DFT results

monoclinic Pb3Zn4Te7 [Cm, monoclinic] by WC (remark: doubtful: it includes the strain energy of another functional's geometry) => formation energy from the elements -0.17 eV per atom
monoclinic Hf2Mn [C2/m, monoclinic] by DFT-PBEsol => formation energy from the elements -0.02 eV per atom
tetragonal NbTiMoCo [P4mm, tetragonal] by PET-OMat-S (machine-learned potential) => formation energy from the elements -0.15 eV per atom
ZrTlAl2 [P4/mmm] by DFT-PBEsol => formation energy from the elements -0.20 eV per atom
monoclinic HgN4H8Cl2 [C2/m, monoclinic] by RPA@r²SCAN => formation energy from the elements -0.20 eV per atom
rhombohedral PbSrPBr [R3m, rhombohedral] by DFT-HSE06 => formation energy from the elements -1.21 eV per atom
tetragonal Mn3PtPd2 [P4/mmm, tetragonal] by PET-OMat-S (machine-learned potential) (remark: not the ground state) => formation energy from the elements -0.27 eV per atom
trigonal RbLiMoO4 [P31c, trigonal] by vdW-DF-cx => formation energy from the elements -2.31 eV per atom
tetragonal PbHgS2 [P4/mmm, tetragonal] by DFT-HSE06 (remark: doubtful: it includes the strain energy of another functional's geometry) => formation energy from the elements 0.11 eV per atom
trigonal Ta4Al2CN [P-31m, trigonal] by DFT-PBEsol => formation energy from the elements -0.66 eV per atom
Ga2AlSb2P [Imm2] by DFT (LDA) => formation energy from the elements -0.23 eV per atom
rhombohedral MgMn2SiO6 [R3, rhombohedral] by DFT-r2SCAN (remark: not the ground state) => formation energy from the elements -2.53 eV per atom
cubic SrCu4Sn [F-43m, cubic] by DFT-r2SCAN => formation energy from the elements -0.10 eV per atom
monoclinic Zr2Se5S [Pm, monoclinic] by rev-vdW-DF2 => formation energy from the elements -1.14 eV per atom
trigonal Mn2FePtNi2 [P3m1, trigonal] by DFT-r2SCAN => formation energy from the elements -0.21 eV per atom
orthorhombic Ti2AuAg [Pmm2, orthorhombic] by DFT-r2SCAN => formation energy from the elements -0.23 eV per atom
monoclinic CdHg3Ge2Si2P8 [C2, monoclinic] by DFT-r2SCAN => formation energy from the elements -0.01 eV per atom
rhombohedral BaNiCu2 [R-3m, rhombohedral] by PET-OMat-S (machine-learned potential) => formation energy from the elements 0.00 eV per atom
orthorhombic Cu3Co [Immm, orthorhombic] by N12 (remark: doubtful: it includes the strain energy of another functional's geometry) => formation energy from the elements 0.18 eV per atom
rhombohedral BiInSe2Te [R-3m, rhombohedral] by r²SCAN+D3(BJ) => formation energy from the elements -0.44 eV per atom
In2AlSe4 [P-421m] by MS-PBEl => formation energy from the elements -0.53 eV per atom
La2SnCl2 [R-3m] by optPBE-vdW => formation energy from the elements -1.77 eV per atom
rhombohedral BaIr [R-3m, rhombohedral] by BLYP (remark: doubtful: it includes the strain energy of another functional's geometry) => formation energy from the elements -0.46 eV per atom
Mn5FeCo4 [P4/mmm] by DFT-r2SCAN (remark: doubtful) => formation energy from the elements -0.08 eV per atom